Computed values

According to r²SCAN, LaNi2Zn9 in I41/amd has a Re(ε) at 633 nm of -4.4 and an imaginary part of the dielectric function at 633 nm of 24.

According to r²SCAN, orthorhombic MoRuB in Pnma has a shear modulus of 150 GPa, a Young modulus of 387 GPa, a ν of 0.29, a ρ_calc of 9.88 g/cc, a B of 302 GPa and a universal anisotropy index A^U of 0.47.